monoclinic Pt₅Ge (platinum germanide) [#12], (110) slab, 4.5 Å film by PET-MAD-S 1.6 (machine-learned potential) -> specific surface energy 1.60 J m-2
tetragonal W-Pt compound WPt₄ (110) surface [#87], 8.8 Å film by r2SCAN+D3(BJ)-ATM+SOC (remark: doubtful: it includes the strain energy of another functional's geometry) -> specific surface energy 2.63 J m-2
orthorhombic MgPb₂SSe₂ (010) surface [#44], 11.8 Å film by DFT (LDA) (remark: doubtful: it includes the strain energy of another functional's geometry) -> specific surface energy 0.34 J m-2
VNiSi [Pnma], (010) surface, 3.5 Å film by BEEF-vdW (remark: doubtful: it includes the strain energy of another functional's geometry) -> specific surface energy 2.34 J m-2
trigonal I₆KMnSb (112̄0) surface [#149], 7.6 Å film by MACE-MPA-0 (machine-learned potential) -> specific surface energy 0.05 J m-2
CdHgZn3Te5 [Cm], (010) surface, 6.6 Å film by PET-OMAD-S (machine-learned potential) -> specific surface energy 0.28 J m-2
trigonal Co-Cu-In compound CoCu₃In₆ (112̄0) surface [#156], 8.9 Å film by MACE-MPA-0 (machine-learned potential) -> specific surface energy 0.60 J m-2
PtPd3 [P-6m2], (11-20) surface, 4.1 Å film by DFT (r2SCAN) -> specific surface energy 1.89 J m-2
orthorhombic ScPt₂Si (scandium platinum silicide) [#63], (010) slab, 9.8 Å film by DFT-PBEsol -> specific surface energy 2.03 J m-2
Sc3HfC2S2 [P3m1], (11-20) surface, 5.1 Å film by hybrid DFT (HSE06) (remark: doubtful: it includes the strain energy of another functional's geometry) -> specific surface energy 2.11 J m-2
La3RhSe2 [I4/mmm], (110) surface, 12.1 Å film by PET-MAD-S 1.6 (machine-learned potential) -> specific surface energy 0.63 J m-2
tetragonal Ta₂Si (tantalum silicide) [#140], (100) slab, 12.3 Å film by DFT-PBEsol -> specific surface energy 3.43 J m-2
monoclinic Rb₄Au₂O (rubidium gold oxide) [#12], (010) slab, 8.7 Å film by vdW-DF-cx (remark: doubtful: it includes the strain energy of another functional's geometry) -> specific surface energy 0.34 J m-2
trigonal I₆MnSbTl (112̄0) surface [#149], 3.8 Å film by SevenNet-0 (machine-learned potential) -> specific surface energy 0.05 J m-2
rhombohedral CdS₂SeZn₂ (112̄0) surface [#160], 7.9 Å film by DFT-PBEsol -> specific surface energy 0.31 J m-2
La3Bi7 [Cmmm], (010) surface, 13.1 Å film by DFT (r2SCAN) -> specific surface energy 0.51 J m-2
tetragonal Fe-Pt-Ni compound Fe₃PtNi₃ (100) surface [#107], 5.1 Å film by DFT-PBEsol (remark: doubtful: the cells may differ in a second way, such as a distortion that only some of them made, so their differences needn't come from the stated change) -> specific surface energy 2.54 J m-2
orthorhombic LaIrGe₂ (lanthanum iridium germanide) [#63], (001) slab, 4.4 Å film by DFT (r2SCAN) -> specific surface energy 1.09 J m-2
Rh3Ni4 [I4/mmm], (001) surface, 12.2 Å film by DFT (r2SCAN) -> specific surface energy 2.38 J m-2
orthorhombic Br₂Li₅N (010) surface [#71], 9.0 Å film by MACE-MPA-0 (machine-learned potential) -> specific surface energy 0.33 J m-2
monoclinic Co-Pt-Ni compound Co₃PtNi₂ (110) surface [#12], 9.7 Å film by DFT (LDA) (remark: doubtful: it includes the strain energy of another functional's geometry) -> specific surface energy 3.33 J m-2
rhombohedral Mg₂SeTe (101̄0) surface [#166], 10.4 Å film by DFT (r2SCAN) -> specific surface energy 0.75 J m-2
hexagonal TiMoSi (titanium molybdenum silicide) [#189], (101̄0) slab, 5.9 Å film by HSE12s (remark: doubtful: it includes the strain energy of another functional's geometry) -> specific surface energy 2.66 J m-2
monoclinic Cl₂H₃Rb₅ (010) surface [#12], 6.5 Å film by DFT-PBEsol (remark: doubtful: the cells may differ in a second way, such as a distortion that only some of them made, so their differences needn't come from the stated change) -> specific surface energy 0.24 J m-2